Computed values

a rearranged form of hydroxylated hexagonal La2O3(0001), with OH, after adsorbing 3.3 HCl per nm², 1.20 nm² cell; r2SCAN+rVV10 (remark: a rebuilt layer, which a real surface needn't reach; from a provisional projection); mean H-La ICOHP (added H bonded to 1 La and 1 O): -0.29 eV; mean H-La bond order ICOBI (added H bonded to 1 La and 1 O): 0.02; mean H-O ICOHP (added H bonded to 1 La and 1 O): -9.27 eV; mean H-O bond order ICOBI (added H bonded to 1 La and 1 O): 0.69